Relaxed structures from a DFT study of the etch step (*N)SiF3 + HF(g) + NH3(g) → *NH + NH3(g) + SiF4(g) (HF breaking the last Si-N back bond, with NH3 as the proton's relay; once the site has reacted with 2 HF; the site also has a dative bond to *NH2) on β-Si3N4(10-10) with 4.5 NH2 and 4.5 NH per nm²

They can include metastable forms, forms that only their symmetry keeps from distorting, and reference structures, such as a clean host or a free molecule. Many lattices were held, and may come from another functional. Learned potentials proposed many of the starting structures, and made any amorphous part.

A slab (4 F, 34 H, 54 N and 36 Si atoms), relaxed in r2SCAN+rVV10 with the first 48 atoms held:
128
Lattice="11.5584 0 0 -1.5723 11.451 0 0 0 25" pbc="T T F"
H 10.957 0.417 6
H 8.768 2.325 6
H 6.58 4.234 6
H 4.391 6.142 6
H 2.203 8.051 6
H 0.014 9.96 6
H 4.838 0.961 7.159
H 2.649 2.869 7.159
H 0.461 4.778 7.159
H 9.831 6.686 7.159
H 7.642 8.595 7.159
H 5.454 10.504 7.159
Si 10.872 0.317 7.477
Si 8.683 2.225 7.477
Si 6.495 4.134 7.477
Si 4.306 6.042 7.477
Si 2.118 7.951 7.477
Si -0.071 9.859 7.477
N 5.232 0.477 7.955
N 9.247 0.663 7.975
N 3.044 2.386 7.955
N 7.058 2.571 7.975
N 0.855 4.294 7.955
N 4.87 4.48 7.975
N 10.225 6.203 7.955
N 2.681 6.388 7.975
N 8.037 8.111 7.955
N 0.493 8.297 7.975
N 5.848 10.02 7.955
N 9.863 10.205 7.975
N 0.355 1.511 8.179
N 9.725 3.42 8.179
N 7.536 5.328 8.179
N 5.348 7.237 8.179
N 3.159 9.145 8.179
N 0.971 11.054 8.179
Si 1.998 1.187 8.629
Si -0.191 3.095 8.629
Si 9.18 5.003 8.629
Si 6.991 6.912 8.629
Si 4.803 8.82 8.629
Si 2.614 10.729 8.629
Si 6.138 1.516 8.997
Si 3.95 3.425 8.997
Si 1.761 5.333 8.997
Si -0.427 7.242 8.997
Si 8.943 9.15 8.997
Si 6.754 11.059 8.997
N 7.263 0.608 9.942
N 5.073 2.515 9.928
N 2.881 4.41 9.932
N 10.05 8.23 9.936
N 7.863 10.149 9.945
N 0.688 6.318 9.951
N -0.09 3.176 10.346
N 2.129 1.259 10.38
N 9.289 5.092 10.361
N 7.095 6.99 10.367
N 4.923 8.9 10.353
N 2.709 10.812 10.384
Si 1.058 2.285 11.297
Si 10.423 4.181 11.308
Si 8.219 6.077 11.318
Si 6.021 7.974 11.329
Si 3.887 9.917 11.303
Si 3.278 0.404 11.379
Si 5.225 2.676 11.639
Si 7.4 0.754 11.661
Si 3.008 4.545 11.653
Si 0.809 6.43 11.69
Si 10.174 8.335 11.66
Si 7.974 10.274 11.665
N 6.851 2.33 12.117
N 4.664 4.238 12.098
N 2.46 6.112 12.141
H 0.899 8.729 12.094
N 9.635 9.94 12.079
N 9.017 0.402 12.197
N 0.213 7.978 12.174
N 0.113 1.257 12.334
N 4.237 1.469 12.327
N 1.97 3.338 12.269
N -0.237 5.231 12.317
N 9.119 7.156 12.314
N 6.947 9.059 12.3
N 4.79 11.007 12.275
N 9.516 3.157 12.376
N 7.341 5.053 12.413
N 5.138 6.945 12.414
N 3.135 8.881 12.436
N 0.8 11.027 12.648
Si -0.908 11.144 12.718
Si 7.894 3.482 12.844
Si 10.077 1.602 12.863
Si 5.702 5.392 12.875
Si 3.492 7.284 12.877
H 4.742 0.923 13.019
H 9.504 6.694 13.13
H 1.529 3.516 13.185
H -0.015 4.872 13.25
H 7.27 8.634 13.161
H 2.804 9.399 13.241
H 5.076 10.591 13.152
H 3.433 2.711 14.075
F 2.75 10.957 14.348
Si 1.094 10.898 14.391
N 7.704 3.263 14.548
N -0.839 10.854 14.487
N 10.225 1.444 14.587
N 5.506 5.231 14.59
N 3.248 7.136 14.579
F 0.874 3.832 14.718
H -1.206 9.951 14.77
H 10.823 2.195 14.945
H 7.218 2.446 14.887
N 3.312 3.283 14.922
H 2.242 3.599 14.93
H 4.016 4.054 14.881
H 2.43 6.605 14.851
H 0.222 0.13 14.996
H 5.089 6.036 15.047
H 9.373 1.413 15.127
H 6.298 4.832 15.078
H 3.28 7.984 15.13
F 1.124 9.436 15.078
H 8.452 3.532 15.171
F 2.62 0.709 15.407
H 3.487 2.682 15.721
